Calculated properties

HSE06 gives the (110) surface of Pt4Pd5Zn4 (I4/m) (20.5 Å film) a density of states N(E) averaged over approximately EF ± 0.2 eV of 0.368 states/eV per atom.
HSE06 gives the (100) face of SrRuGe3 (strontium ruthenium germanide) (#107) (13.3 Å slab) a density of states N(E) averaged over approximately EF ± 0.2 eV of 0.423 states/eV per atom.
PBEsol gives AsS2Y3(10-10) surface (#164) (10.2 Å slab) a density of states N(E) averaged over approximately EF ± 0.2 eV of 0.530 states/eV per atom.
PBEsol gives a (11-20) slab of C2PSnTa4 (≈8-Å-thick layer with the outermost Sn substituted by Al, indices in the ordered crystal's lattice basis) a density of states N(E) averaged over approximately EF ± 0.2 eV of 0.622 states/eV per atom.
HSE06 predicts that intermetallic Sc3Pd2(100) surface (#127) (10.9 Å slab) has a density of states N(E) averaged over approximately EF ± 0.2 eV of 0.622 states/eV per atom.
vdW-DF-cx gives the (010) face of La3Pt4Ge2 (lanthanum platinum germanide) (#12) (4.3 Å slab) a density of states N(E) averaged over approximately EF ± 0.2 eV of 0.672 states/eV per atom.
r2SCAN gives the (0001) surface of Fe2Al (P-3m1) (10.2 Å film) a density of states N(E) averaged over approximately EF ± 0.2 eV of 0.646 states/eV per atom, a near-EF spin polarization of -32.28 %, a maximum local spin moment of 2.807 μ_B and an orbital moment m_orb of the most strongly magnetic element of 0.048 μ_B.
vdW-DF-C09 gives intermetallic Ru3Co (#194) a density of states N(E) averaged over approximately EF ± 0.2 eV of 0.946 states/eV per atom.
WC gives a (100) slab of CaScSe2 (calcium scandium selenide) (thickness ≈ 8 Å, indexed as {110} in the underlying cubic cell) a density of states N(E) averaged over approximately EF ± 0.2 eV of 0.404 states/eV per atom.
PBEsol gives SbSc4Te3(100) surface (#139) (8.7 Å slab) a density of states N(E) averaged over approximately EF ± 0.2 eV of 0.587 states/eV per atom.
HSE06 gives intermetallic Mg2TiAu3 (#123) a density of states N(E) averaged over approximately EF ± 0.2 eV of 0.356 states/eV per atom, a near-EF spin polarization of 3.77 % and a maximum local spin moment of 1.016 μ_B.
HSE06 predicts that intermetallic Ag7Cu3(010) surface (#38) (4.0 Å slab) has a density of states N(E) averaged over approximately EF ± 0.2 eV of 0.289 states/eV per atom.